{"formula": "GaAlNP", "sg": "Pmm2", "case": "V_Ga[0] center, 32-atom simulation cell, with respect to the elemental phases", "xc": "PET-MAD-S 1.6 (machine-learned potential)", "formation energy [eV]": 2.45}
{"formula": "CGeSi14", "sg": "P-4m2", "case": "neutral O interstitial, 32-atom cell, from the pure elements", "xc": "PBEsol", "formation energy [eV]": -2.97}
{"formula": "Mg3ZnIn2", "sg": "P-62m", "case": "neutral H interstitial, 36-atom cell, from the pure elements", "xc": "RPBE", "remark": "doubtful: it includes the strain energy of another functional's geometry", "formation energy [eV]": 0.55}
{"formula": "beryllium zinc oxide BeZn3O4", "sg": "I-42m", "case": "V_Be[0] center, 32-atom simulation cell, with respect to the elemental phases", "xc": "PBEsol", "formation energy [eV]": 8.46}
{"formula": "HfZrO3S", "sg": "Pmm2", "case": "V_S[0] center, 24-atom simulation cell, with respect to the elemental phases", "xc": "r²SCAN", "formation energy [eV]": 4.43}
{"formula": "cubic lithium antimonide", "case": "V_Li[0] center (next to 8 Li), lithium-rich, 32 atoms/cell", "xc": "LDA", "remark": "doubtful", "formation energy [eV]": 1.09}
{"formula": "ordered AlP0.8As0.2", "sg": "R3m", "case": "V_Al[0] center (site 3 of 5), 30-atom simulation cell, with respect to the elemental phases", "xc": "LDA", "formation energy [eV]": 5.14}
{"formula": "AlScInN3", "sg": "P3m1", "case": "neutral Al vacancy, 24-atom cell, from the pure elements", "xc": "PET-OMat-S (machine-learned potential)", "formation energy [eV]": 6.91}